DFT results

| crystal | space group | experimental value | method | result |
|---|---|---|---|---|
| Co3V2O8 | R-3m | - | PBE+U | formation energy -1.88 eV per atom |
| quartz (silica) | P3221 | density 2.65 g/cm³ (β-quartz (low-temperature form, trigonal), 293 K), cohesive energy 1851 kJ/mol (quartz, 0 K) | r2SCAN meta-GGA | crystal density 2.64 g/cm3; energy above the convex hull of competing phases -390 meV/atom; energy of cohesion 6.47 eV per atom |